Computed values

At the DFT (r2SCAN) level, tetragonal Al3CoFe (P4/mmm) shows a total magnetic moment per atom of 0.00 Bohr magnetons per atom. At the DFT-PBEsol level, a (10-12) slab of hexagonal V2Ti3N5 (P6_3/mmc) shows an E_vac − E_F of 3.93 eV. According to r2SCANh, monoclinic Sm2SiO5 (P2_1/c) has a ΔE_f of -3.64 eV/atom. At the DFT (r2SCAN) level, CoNi2In5 (C222) shows a ΔE_f of -0.10 eV/atom. At the DFT (r2SCAN) level, tetragonal AlCa3N3 (P4/mmm) shows a volume per atom of 16.2 Å3/atom. According to DFT (r2SCAN), rhombohedral Nb2Ti2ZrN5 (R-3m) has a shear modulus of elasticity of 166 GPa and a Young's modulus E of 421 GPa. According to hybrid DFT (HSE06), Lu2MnO3(CN2) (P-6m2) has a theoretical band gap of 2.51 eV. According to DFT (r2SCAN), orthorhombic Zn4NiY (Cmcm) has a bulk modulus B of 88 GPa. According to DFT (r2SCAN), a (100) slab of cubic sodium tetraselenophosphate has a specific surface energy of 0.29 J/m2. At the r2SCAN+U+rVV10 level, a (10-10) slab of hexagonal InFeO3 shows a specific surface energy of 1.37 J/m2. At the DFT (r2SCAN) level, a (310) slab of tetragonal monocalcium silicate (I4/mcm) shows a specific surface energy of 0.88 J/m2. According to DFT (r2SCAN), rhombohedral Ir2Ba3O9 (R-3c) has a ΔE_f of -1.91 eV/atom. At the r2SCAN+rVV10 level, orthorhombic ZnBiLaO4 (Pca2_1) shows a ρ of 7.49 g/cm^3, a decomposition energy ΔE_d (compound minus competing phases) of 61 meV per atom and a cohesive energy E_c of 5.10 eV/atom. At the an optimally tuned hybrid level, monoclinic calcium carbonate (C2/c) shows a theoretical band gap of 9.58 eV. According to r2SCAN+rVV10, CrIr2O7 (P-1) has a volume per atom of 10.2 Å3/atom. According to DFT (r2SCAN), orthorhombic Mo5N4 (Pnma) (no spin) has a ΔE_f of -0.46 eV/atom. According to r2SCAN+rVV10, monoclinic Pd3CoMoP5 (P2) has a ΔE_f of -0.41 eV/atom. According to r2SCAN+U+rVV10, cubic Fe3TeI4 (P2_13) has a noncollinear stabilization energy relative to the most stable collinear configuration of 2.3 meV per magnetic atom, a frozen-geometry noncollinear (NCL) energy gain of 1.8 meV per magnetic atom, a stabilization energy of the most stable spin configuration found, collinear or not, relative to the trial's own configuration of 2.3 meV per magnetic atom and a ΔE = E(FM) − E(lowest order, noncollinear included) of 38 meV per magnetic atom. At the DFT (r2SCAN) level, hexagonal NiCo3 (P6_3/mmc) shows a volume per atom of 10.6 Å3/atom. According to r2SCAN+rVV10, tetragonal InCuXeBr4 (I-4) has a ρ of 4.38 g/cm^3, a decomposition energy ΔE_d (compound minus competing phases) of 80 meV per atom and a cohesive energy E_c of 2.44 eV/atom. According to DFT (r2SCAN), orthorhombic Al4Fe5Gd (Pmmm) has a shear modulus of elasticity of 40 GPa and a Young's modulus E of 106 GPa. According to DFT-PBEsol, Ca11La3Sm2O14 (P4mm) (compare: mixture) (remark: 4f moments left out) has a maximum local magnetic moment (PBEsol) of 0.00 Bohr magnetons. According to DFT (r2SCAN), TiNi6Ge (P4/mmm) has a volume per atom of 11.2 Å3/atom. At the r2SCAN+rVV10 level, orthorhombic TiY4Sb5 (Pmma) shows a max. atomic moment of 1.04 Bohr magnetons, a saturation magnetization of 0.05 T, an abs(P(E_F)) of 15 % and an E(lowest non-FM order) − E(FM) of 4 meV per magnetic atom. At the DFT (r2SCAN) level, cubic RhFeSc2 (Fm-3m) shows a ΔE_f of -0.46 eV/atom. According to DFT (r2SCAN), a (111) slab of orthorhombic CdSrI4 (Cmcm) has a specific surface energy of 0.13 J/m2. At the derived from DFT (r2SCAN) level, monoclinic Ti2Sc2O7 (C2/m) shows a r²SCAN bandgap before the G₀W₀ correction of 4.26 eV. At the a fit to the RPA's screening (on r2SCAN's bands) level, cubic aluminium orthophosphate (P-43m) shows a range-separation parameter μ of 1.52 Å⁻¹. According to r2SCAN+U+rVV10, Rb7Mn2I11 (Pc) has a ρ of 3.78 g/cm^3 and a decomposition energy ΔE_d (compound minus competing phases) of 25 meV per atom. At the DFT (r2SCAN) level, SrZr2O5 (Pna21) shows a volume per atom of 12.4 Å3/atom. According to r2SCAN+U, monoclinic iron(III) titanate (Pc) has a max. atomic moment of 3.88 Bohr magnetons, a saturation magnetization of 0.00 T and an E(lowest non-FM order) − E(FM) of -195.3 meV per magnetic atom. According to r2SCAN+rVV10, orthorhombic GaSi2Sb (Pmn2_1) has a ΔE_f of -0.02 eV/atom.